Computed values

| Formula | Space group | Case | Theory | Remark | Transverse orbital magnetoresistance Δρ/ρ (averaged over three axes, with field times mean free path at 100 T nm) [%] | Transverse orbital magnetoresistance Δρ/ρ (averaged over three axes, with field times mean free path at 1000 T nm) [%] | Longitudinal orbital magnetoresistance Δρ/ρ (averaged over three axes, with field times mean free path at 100 T nm) [%] | Longitudinal orbital magnetoresistance Δρ/ρ (averaged over three axes, with field times mean free path at 1000 T nm) [%] |
|---|---|---|---|---|---|---|---|---|
| cubic CuAu$_3$ | Pm$\bar{3}$m, cubic | after r2SCAN structural relaxation | LAK + Boltzmann transport with a constant mean free path | not checked against measurements | 3.1 | 56 | 0.86 | 15 |
| hexagonal YAgPb | P$\bar{6}$2m, hexagonal | after r2SCAN structural relaxation | r2SCAN + Boltzmann transport with a constant mean free path | not checked against measurements | 3.9 | 120 | 1.1 | 18 |
| Y2Mo3Si4 | P21/c | r2SCAN structure, axes c < a < b | r2SCAN + Boltzmann transport with a constant mean free path | not checked against measurements | 4.4 | 110 | 2.2 | 32 |
| monoclinic CaPdSi | P2$_1$/c, monoclinic | r2SCAN-optimized geometry with lattice parameters b < a < c | PBEsol + Boltzmann transport with a constant mean free path | not checked against measurements | 2.0 | 52 | 1.0 | 21 |